DFT results

BaFe₂(PO₄)₂ (P1, #1) | r2SCAN+U | elastic constant C44: 35.4 GPa | elastic constant C55: 40.5 GPa | elastic constant C66: 49.9 GPa | elastic constant C14: -6.2 GPa | elastic constant C15: -0.5 GPa | elastic constant C16: 1.2 GPa
K₃YbSi₂O₇ (P6₃/mcm, #193) | DFT-r2SCAN | energy above the ground-state hull: 0.0 meV atom⁻¹ | cohesion energy: 5.46 eV atom⁻¹ | ρ: 3.86 g/cm^3 | heat of formation with spin-orbit effects included: -2.866 eV atom⁻¹